Calculated properties

1. HfTiW2O8 (Cm): PBEsol formation energy referenced to the C2/m phases of HfWO$_4$ and TiWO$_4$ 11.48 meV/atom